{"formula": "one Cs atom on free-standing pristine monolayer 1T-PtSe2", "case": "where it lands", "xc": "r2SCAN+rVV10", "remark": "the spin state depends on the k-mesh", "Hirshfeld magnetic moment of Cs [μ_B]": 0.04, "N↑ − N↓ [μ_B]": 1}
{"formula": "single Cs atom on free-standing graphene with a six-atom vacancy (one ring removed) whose 6 edge atoms are substituted by O", "case": "at the transition state for passing through", "xc": "r2SCAN+rVV10", "remark": "the spin state depends on the k-mesh", "Hirshfeld magnetic moment of Cs [μ_B]": 0.00, "N↑ − N↓ [μ_B]": 0.64}